Computed values

When a single Al adatom on β-Si3N4(10-10) with 4.5 NH2 and 4.5 NH per nm² (unreacted on the surface) is calculated with rev-vdW-DF2 (remark: the same calculation in r2SCAN+rVV10 missed its lab check; may include a change of the surface itself), the binding energy against the free atom (positive if bound) is 1.20 eV.